First-principles data

crystal & case & method & remark & result \\
\hline
amorphous SiO2 with 4.1 Si-CH3 groups/nm² & surface C atom (bonded to 4 H; 2.3 Å below the adsorbate-free surface's top heavy atom) beside reacted atomic H (turned into CH4 (with CH3 from the slab, with no bond to the surface)), coverage 0.69 per nm² & r²SCAN ΔSCF on r²SCAN+rVV10 geometries & its lab check passed, but had no case like this; one small patch, and a learned potential made the glass; other products may be lower & BE(C 1s) relative to E_vac of the surface prior to adsorption (single-line experimental calibration) 289.04 eV \\
amorphous InGaZnO4 cooled from the melt at 3 K/ps & O atom (bonded to 1 In and 2 Ga; to 2 In and 1 Ga without the defect; 2.84 Å from the defect) at interstitial H (charge -1; as H on metal; nearest metals In at 1.8 Å, Ga at 2.1 Å, Ga at 2.6 Å, Ga at 2.8 Å and Ga at 2.8 Å) & HSE06 on r²SCAN geometries & such values missed their lab check; a learned potential made the glass; usually not the lowest form at this charge; includes a lasting rearrangement of the glass & ¹⁷O quadrupole coupling C_Q (eQV_zz/h) 2.92 MHz \\